First-principles data

Calculations on an O atom (bonded to 1 In and 2 Ga; 2.84 Å from the defect) at an O vacancy holding one H (charge -1; as H on metal; the missing O was bonded to 1 In, 1 Ga and 2 Zn; nearest metals Ga at 1.7 Å, Zn at 1.9 Å, Zn at 1.9 Å, In at 2.6 Å and Ga at 3.2 Å) in amorphous In-Ga-Zn-O (In:Ga:Zn = 4:2:3) with HSE06 on r²SCAN geometries (remark: such values missed their lab check; a learned potential made the glass; metals trap two of the electrons, and in HSE06 such forms are almost never as stable as charge +1) yield a ¹⁷O quadrupole coupling C_Q (eQV_zz/h) of 5.46 MHz.
Calculations on an O vacancy near the interface of SiO2 on Si0.5Ge0.5(001) at the in-plane lattice constant of Si (2.0 Å into the amorphous SiO2 from interface 1, total charge 0, reaction: Si-Si + HF → Si-F + H-Si) with r²SCAN+rVV10 (remark: one path at one site in one model; an end point may not be fully relaxed; the path dips below its end; the products have a lower arrangement; not checked against measurements) yield a ΔE_rxn of -0.58 eV.
Calculations on CHCHCCHO* → CHCHCCO* + H* on Rh(100) with harmonic transition-state theory on optB88-vdW//rev-vdW-DF2 (remark: the same calculation in rev-vdW-DF2 missed its lab check on barriers) yield a log10(kf/s⁻¹) at 200 °C of 6.5, a log10(kf/s⁻¹) at 300 °C of 7.7, a log10(kf/s⁻¹) at 400 °C of 8.6 and a base-10 logarithm of the per-site reverse rate constant in s⁻¹ at 300 °C and unit coverages of 7.2.
Calculations on a substrate-free SnO2 film (tetragonal rutile, P42/mnm) with (101) orientation and 3 layers of cations (without adsorbed species) with HSE06 on r²SCAN+rVV10 geometries (remark: not checked against measurements; the k-mesh can miss a band edge) yield a depth of the bulk conduction band minimum below the mean vacuum level of the two faces of 5.87 eV.
With r²SCAN, we obtain for vacancy-compensated La-doped Pca2₁ ZrO2, La on 12.5% of cation sites and vacancies on 3.12% of O sites (-2% biaxial strain relative to the polar phase's (001) plane, lowest-energy orientation for this phase, one Zr28La4O62 SQS cell) (remark: not checked against measurements; the best-oriented polar phase is strongly distorted) a shortest axis of the pseudocubic unit cell of 5.047 Å, an intermediate edge length of the pseudocubic cell of 5.190 Å and a longest cell edge in the pseudocubic setting of 5.348 Å.
With r²SCAN, we obtain for an O atom (bonded to 4 Zn; 2.75 Å from the defect) at interstitial H (charge +1; as a hydroxyl; nearest metals Zn at 2.4 Å, Zn at 2.5 Å, Zn at 2.5 Å, In at 2.8 Å and Zn at 2.9 Å) in amorphous ternary oxide containing indium and zinc in a mole ratio of 2 to 1 (remark: such values missed their lab check; a learned potential made the glass) a ¹⁷O quadrupole coupling C_Q (eQV_zz/h) of -1.32 MHz and an EFG asymmetry parameter η of 0.28.
Calculations on gaseous FeMe (name: methyliron) with binary-encounter-Bethe (BEB) theory on G0W0 levels//ωB97X-D3(BJ) (remark: not checked against measurements) yield a 50 eV total electron ionisation (EI) cross-section of 7.71 Å², a 70 eV total electron ionisation (EI) cross-section of 8.14 Å², a 100 eV total electron ionisation (EI) cross-section of 8.08 Å², a 200 eV total electron ionisation (EI) cross-section of 6.82 Å², a 500 eV total electron ionisation (EI) cross-section of 4.32 Å² and a 1000 eV total electron ionisation (EI) cross-section of 2.72 Å².
Calculations on the elementary step SiCl2N(CH3)2* → N(CH3)2* + SiCl2* over (Ni,Si)-terminated NiSi(010) indexed with b < a < c with RPBE//rev-vdW-DF2 yield an Ea from the adsorbed reactant of 0.57 eV.